{"compound": "alpha-SnO", "space_group": "P4/nmm, tetragonal", "method": "optB86b-vdW", "net magnetic moment [μB/atom]": 0.00}
{"compound": "orthorhombic OsBe3B2", "space_group": "Imm2, orthorhombic", "method": "r2SCAN", "net magnetic moment [μB/atom]": 0.00}
{"compound": "tetragonal Li2CrO4", "space_group": "I-42m, tetragonal", "method": "PBE", "net magnetic moment [μB/atom]": 0.00}
{"compound": "orthorhombic Ac2MgVO6", "space_group": "Pmna, orthorhombic", "method": "r2SCAN+U", "net magnetic moment [μB/atom]": 0.00}
{"compound": "TiCl3", "space_group": "C2/m", "method": "PBE", "net magnetic moment [μB/atom]": 0.25}
{"compound": "tetragonal RbAg3O2", "space_group": "I-4m2, tetragonal", "method": "r2SCAN", "net magnetic moment [μB/atom]": 0.00}
{"compound": "cubic Sr2AuAs", "space_group": "Fm-3m, cubic", "method": "r2SCAN", "net magnetic moment [μB/atom]": 0.00}
{"compound": "triclinic NbSe2I2", "space_group": "P-1, triclinic", "method": "r2SCAN+rVV10", "net magnetic moment [μB/atom]": 0.00}
{"compound": "tetragonal GeReF8", "space_group": "P4/mmm, tetragonal", "method": "r2SCAN+rVV10", "net magnetic moment [μB/atom]": 0.00}
{"compound": "trigonal SnSeS", "space_group": "P3m1, trigonal", "method": "HSE06", "net magnetic moment [μB/atom]": 0.00}
{"compound": "orthorhombic ordered Li3Sb0.4As0.6", "space_group": "Cmcm, orthorhombic", "method": "r2SCANh", "net magnetic moment [μB/atom]": 0.00}
{"compound": "hexagonal Lu3Os4Ge2", "space_group": "P-62m, hexagonal", "method": "r2SCAN", "net magnetic moment [μB/atom]": 0.00}
{"compound": "monoclinic Rb3Co2O5", "space_group": "P21/m, monoclinic", "method": "r2SCAN+U", "remark": "the magnetic order is undecided", "net magnetic moment [μB/atom]": 0.10}
{"compound": "tetragonal KLiHfF6", "space_group": "P4/nmm, tetragonal", "method": "r2SCAN", "net magnetic moment [μB/atom]": 0.00}
{"compound": "RbCrBr3", "space_group": "Pm-3m", "method": "r2SCAN+rVV10", "net magnetic moment [μB/atom]": 0.80}
{"compound": "monoclinic TlAuCl4", "space_group": "C2/c, monoclinic", "method": "r2SCAN+rVV10", "net magnetic moment [μB/atom]": 0.00}
{"compound": "tetragonal MnGa2", "space_group": "P4/mmm, tetragonal", "method": "r2SCAN+rVV10", "net magnetic moment [μB/atom]": 0.00}
{"compound": "orthorhombic GdCoZnGa3", "space_group": "Cmcm, orthorhombic", "method": "r2SCAN+rVV10", "net magnetic moment [μB/atom]": 0.00}
{"compound": "CdSbS2Cl", "space_group": "Pnma", "method": "r2SCAN+rVV10", "net magnetic moment [μB/atom]": 0.00}
{"compound": "CsCl-type LiPd", "space_group": "Pm-3m, cubic", "method": "r2SCAN", "net magnetic moment [μB/atom]": 0.00}
{"compound": "hexagonal BaCuBi", "space_group": "P63/mmc, hexagonal", "method": "PBE", "net magnetic moment [μB/atom]": 0.00}
{"compound": "trigonal TlCu(SO4)2", "space_group": "P-3, trigonal", "method": "r2SCAN", "remark": "the magnetic order is undecided", "net magnetic moment [μB/atom]": 0.17}
{"compound": "orthorhombic SrP2O6", "space_group": "Fdd2, orthorhombic", "method": "r2SCAN", "net magnetic moment [μB/atom]": 0.00}
{"compound": "PbGeTe2", "space_group": "R3m", "method": "r2SCAN", "net magnetic moment [μB/atom]": 0.00}
{"compound": "BaHg2As2", "space_group": "P-3m1", "method": "r2SCAN", "net magnetic moment [μB/atom]": 0.00}
{"compound": "cubic Pb2MgTeO6", "method": "r2SCAN", "net magnetic moment [μB/atom]": 0.00}
{"compound": "tetragonal FeScSbO6", "space_group": "P42nm, tetragonal", "method": "PBE", "net magnetic moment [μB/atom]": 0.00}
{"compound": "tetragonal Ta5Ga3", "space_group": "I4/mcm, tetragonal", "method": "r2SCAN", "net magnetic moment [μB/atom]": 0.00}
{"compound": "orthorhombic UAl4", "space_group": "Imma, orthorhombic", "method": "r2SCAN", "net magnetic moment [μB/atom]": 0.00}
{"compound": "SrMn4O5", "space_group": "C2/c", "method": "r2SCAN+U", "net magnetic moment [μB/atom]": 0.00}
{"compound": "θ-Al2O3", "method": "r2SCAN0", "net magnetic moment [μB/atom]": 0.00}
{"compound": "tetragonal MgCu5Al2", "space_group": "P4/mmm, tetragonal", "method": "PBE", "net magnetic moment [μB/atom]": 0.00}